Crystal	Symmetry	Method	Remark	Result
RbBC	P63/mmc	RPA@r2SCAN	-	ΔE_f 0.31 eV per atom
AlB₃P₂Sb₂	Cmm2, No. 35	DFT (PBEsol)	without LO-TO splitting	highest optical phonon frequency at Γ 619 cm⁻¹
ordered GaSe₀.₅S₀.₅	R3m, No. 160	r2SCAN+D3(BJ)	-	lattice constant a 3.666 Å; c 23.61 Å; volumetric mass density 4.543 g/cm^3; average nearest-neighbour interatomic distance 2.392 Å
AgZnPO4	I-4	DFT (PBEsol)	-	bulk modulus K 57 GPa